Q: What does r2SCAN give for near-interface Sn_Si in SiO₂/4H-SiC (polar faces) (1.2 Å into the amorphous SiO2 from interface 2, the C face, (000-1), of 4H-SiC against SiO2, at a site bonded to 1 C + 3 O) (remark: one site in one model; includes a wider rearrangement of the stack; its depth differs with its charge; the same calculation in HSE06 missed its lab check)?
A: The transition level above valence band of 4H-SiC (0/-1) is 1.73 eV and the transition level above valence band of 4H-SiC (-1/-2) is 2.44 eV.

Q: What does HSE06 give for Si on C's site near the interface of Al2O3 on 4H-SiC(0001) (0.5 Å into the 4H-SiC from interface 2, the C face, (000-1), of 4H-SiC against Al2O3, at a site bonded to 1 O + 3 Si) (remark: one site in one model; not converged with the cell's size; this method missed its lab check)?
A: The transition level above valence band of 4H-SiC (+2/+1) is 0.18 eV, the transition level below conduction band of 4H-SiC (+2/+1) is 2.95 eV, the transition level above valence band of amorphous Al2O3 (+2/+1) is 2.64 eV, the transition level below conduction band of amorphous Al2O3 (+2/+1) is 2.80 eV, the transition level above valence band of 4H-SiC (+1/0) is 0.54 eV and the transition level below conduction band of 4H-SiC (+1/0) is 2.60 eV.